r²SCAN run on orthorhombic sodium tantalum oxide [#62] finished: net magnetization = 0.0 μ_B/atom
r²SCAN run on MgZn4Te5 [P3m1] finished: net magnetization = 0.0 μ_B/atom
r²SCAN run on La2Bi2O7 [#227] finished: net magnetization = 0.0 μ_B/atom
r2SCAN+rVV10 run on strontium nitride (Sr3N2) [#206] finished: net magnetization = 0.0 μ_B/atom
r2SCAN+U run on orthorhombic neodymium chromite (remark: 4f moments left out) finished: net magnetization = 0.0 μ_B/atom
r²SCAN run on Ti3NbC4 [Cmmm] finished: net magnetization = 0.0 μ_B/atom
r²SCAN run on TiMoN2 [#11] finished: net magnetization = 0.0 μ_B/atom
HSE run on corundum-type In2O3 [R-3c] finished: net magnetization = 0.0 μ_B/atom
r²SCAN run on ThCr2Si2-type YIr2Si2 finished: net magnetization = 0.0 μ_B/atom
GGA-PBEsol run on Sc3GeS2 [Immm] finished: net magnetization = 0.0 μ_B/atom
vdW-DF-cx run on 3R-tantalum(IV) sulfide finished: net magnetization = 0.0 μ_B/atom
HSE run on rhombohedral Lu6UO12 finished: net magnetization = 0.0 μ_B/atom
r²SCAN run on Sr2SbCl [#141] finished: net magnetization = 0.0 μ_B/atom
r²SCAN run on KBiCu2S3 [#2] finished: net magnetization = 0.0 μ_B/atom
r2SCAN+rVV10 run on Cs2P2S6 [Immm] finished: net magnetization = 0.0 μ_B/atom
r2SCAN+U run on Mn7F16 [#12] (remark: the magnetic order is undecided) finished: net magnetization = 0.2 μ_B/atom
r²SCAN run on half-Heusler titanium nickel tin [#216] finished: net magnetization = 0.0 μ_B/atom
r²SCAN run on CuIn2PS2 [#119] finished: net magnetization = 0.0 μ_B/atom
r2SCAN+rVV10 run on LiSbTe2 [R-3m] finished: net magnetization = 0.0 μ_B/atom
r2SCAN+rVV10 run on KSrN4 [#12] finished: net magnetization = 0.0 μ_B/atom
r2SCAN0 run on R-niobium(V) oxide finished: net magnetization = 0.0 μ_B/atom
r²SCAN run on LiOsF6 [#148] finished: net magnetization = 0.0 μ_B/atom
r²SCAN run on SrNdGaO4 [#107] (remark: 4f moments left out) finished: net magnetization = 0.0 μ_B/atom
r2SCANh run on HgCdO2 [#12] finished: net magnetization = 0.0 μ_B/atom
r2SCAN+rVV10 run on Y4N3 [#166] finished: net magnetization = 0.0 μ_B/atom
HSE run on InGaN2 [#26] finished: net magnetization = 0.0 μ_B/atom
r2SCAN+rVV10 run on Li2Sn2Se3 [#12] finished: net magnetization = 0.0 μ_B/atom
r²SCAN run on PaPb3 [#221] finished: net magnetization = 0.0 μ_B/atom
HSE run on Cd3BeS4 [#31] finished: net magnetization = 0.0 μ_B/atom
r²SCAN run on La2Au3In5 [Cmc21] finished: net magnetization = 0.0 μ_B/atom
HSEsol run on Cu2InAlSe2S2 [P1] finished: net magnetization = 0.0 μ_B/atom
r²SCAN run on Ca2HfO4 [#12] finished: net magnetization = 0.0 μ_B/atom